Calculated properties

## MnPd<sub>2</sub>Ga (P4/mmm), Pd-site Zn, 1 in every 16 substituted
PBEsol+DMFT results
largest local d moment surviving at long times in the paramagnet: 3.827 μB
maximum equal-time d-shell moment: 3.923 μB

## MnAl (Pm-3m), W substituting for Al, 6.25% W
PBEsol+DMFT results
largest local d moment surviving at long times in the paramagnet: 2.595 μB
maximum equal-time d-shell moment: 2.981 μB

## TiMnRh2 (P4/mmm)
PBEsol+DMFT results
largest local d moment surviving at long times in the paramagnet: 3.971 μB
maximum equal-time d-shell moment: 4.066 μB

## MnAu<sub>2</sub>Al (P6<sub>3</sub>/mmc)
PBEsol+DMFT results
largest local d moment surviving at long times in the paramagnet: 3.909 μB
maximum equal-time d-shell moment: 3.988 μB

## Ta<sub>4</sub>NbVN<sub>6</sub> (P-6)
PBEsol+DMFT results
largest local d moment surviving at long times in the paramagnet: 0.134 μB
maximum equal-time d-shell moment: 1.691 μB

## Rb<sub>2</sub>NbCl<sub>6</sub>(111) (Fm-3m), d<sub>slab</sub> = 11.5 Å
PBEsol+DMFT results
largest local d moment surviving at long times in the paramagnet: 0.921 μB
maximum equal-time d-shell moment: 1.592 μB

## CaPdAs (Amm2)
PBEsol+DMFT results
largest local d moment surviving at long times in the paramagnet: 0.023 μB
maximum equal-time d-shell moment: 0.652 μB
quasiparticle mass enhancement factor m*/m<sub>b</sub>: 1.014

## PtCoCu2 (I-4m2)
PBEsol+DMFT results
largest local d moment surviving at long times in the paramagnet: 1.674 μB
maximum equal-time d-shell moment: 1.883 μB

## YRu4Sn6 (I-42m), (001) surface, 4.9 Å film
PBEsol+DMFT results
largest local d moment surviving at long times in the paramagnet: 0.281 μB
maximum equal-time d-shell moment: 1.528 μB
quasiparticle mass enhancement factor m*/m<sub>b</sub>: 1.218

## molybdenite (MoS<sub>2</sub>) (P6<sub>3</sub>/mmc), Mo-site Hf, Hf doping level: 25%
PBEsol+DMFT results
largest local d moment surviving at long times in the paramagnet: 0.037 μB
maximum equal-time d-shell moment: 1.737 μB

## Mn<sub>5</sub>Fe<sub>2</sub> (C2/c)
PBEsol+DMFT results
largest local d moment surviving at long times in the paramagnet: 0.355 μB
maximum equal-time d-shell moment: 2.061 μB
quasiparticle mass enhancement factor m*/m<sub>b</sub>: 1.480

## V<sub>2</sub>Pt<sub>9</sub>Ga (P4/mmm), Pt-site Ni (site 1 of 4), Ni doping level: 11.1%
PBEsol+DMFT results
largest local d moment surviving at long times in the paramagnet: 1.101 μB
maximum equal-time d-shell moment: 2.095 μB

## L12 TiRh<sub>3</sub>, Ti-site Re, Re doping level: 25%
PBEsol+DMFT results
largest local d moment surviving at long times in the paramagnet: 0.057 μB
maximum equal-time d-shell moment: 1.553 μB

## MnHgSe<sub>2</sub>(11-20) (R-3m), d<sub>slab</sub> = 5.0 Å
PBEsol+DMFT results
largest local d moment surviving at long times in the paramagnet: 3.621 μB
maximum equal-time d-shell moment: 3.796 μB

## ScV<sub>2</sub>Ga<sub>4</sub> (I4/mmm)
PBEsol+DMFT results
largest local d moment surviving at long times in the paramagnet: 0.282 μB
maximum equal-time d-shell moment: 1.919 μB

## YMnFeSi<sub>2</sub>(100) (I-4m2), d<sub>slab</sub> = 3.8 Å
PBEsol+DMFT results
largest local d moment surviving at long times in the paramagnet: 3.211 μB
maximum equal-time d-shell moment: 3.423 μB